Calculated properties

Q: What does DFT-LDA give for In$_{3}$GaSe$_{2}$S$_{2}$ (space group Pm, No. 6) (remark: doubtful: it includes the strain energy of another functional's geometry)?
A: The energy of mixing from In3GaSe4 and In3GaS4 in the Pm structure is 5.998 meV/atom.

Task: estimate the HSE06@PBE result for cubic sodium tungstate.
Answer: theoretical widest gap near the Fermi level 6.488 eV and theoretical gap between filled and empty levels 6.488 eV

Task: estimate the SevenNet-0 (machine-learned potential) result for Al$_{3}$P$_{2}$As (space group Imm2, No. 44).
Answer: energy of formation -0.6 eV/atom

Q: What does r2SCAN meta-GGA give for a (010)-oriented surface of palladium diselenide (PdSe$_{2}$) (space group Pa-3, No. 205) (thickness t = 9.5 Å)?
A: The density of states within about 0.2 eV of the Fermi level is 0.354 states/eV per atom.

Q: What does r²SCAN+D3(BJ) give for an atomically thin sheet of InGa$_{5}$Te$_{6}$ (space group Cm, No. 8) (2 ML)?
A: The electron affinity is 3.6 eV.

Q: What does DFT-LDA give for Cd substituting for In in InGaAl2Sb4 (space group P1) (1 in 4) (remark: doubtful: it includes the strain energy of another functional's geometry)?
A: The substitution energy is 0.5 eV.

Task: estimate the rev-vdW-DF2 result for SrMg$_{3}$Se$_{4}$ (space group Pm-3m, No. 221).
Answer: energy of mixing from MgSe and SrSe in the Fm-3m structure 124.1 meV/atom

Task: estimate the DFT (PBE) result for SrSn$_{4}$ (space group Cmcm, No. 63).
Answer: density of states within about 0.4 eV of the Fermi level 0.479 states/eV per atom